r2SCAN run on scandium tantalum nitride ScTa3N6 [P2_1/m, monoclinic] finished: formation enthalpy = -1.34 eV per atom
r2SCAN run on Mn10Si3Sb3 [P-62m], (10-11) surface finished: surface energy per unit area = 0.78 J m-2